At the r2SCAN level, an O atom (bonded to 1 In and 2 Ga; 2.57 Å from the defect) at interstitial H (charge -1; as a hydroxyl; nearest metals Ga at 2.4 Å, In at 2.6 Å, In at 2.7 Å, Ga at 2.7 Å and Ga at 2.9 Å) in a-InGaZnO₄ (low density, 5.53 g/cc) (remark: such values missed their lab check; a learned potential made the glass; metals trap two of the electrons, and in HSE06 such forms are almost never as stable as charge +1) shows a C_Q (e²qQ/h) of ¹⁷O of 4.99 MHz and an asymmetry parameter η of the electric field gradient tensor of 0.49.